Cs₂PbBrI₃ (#71) by PBEsol → formation enthalpy -1.40 eV per atom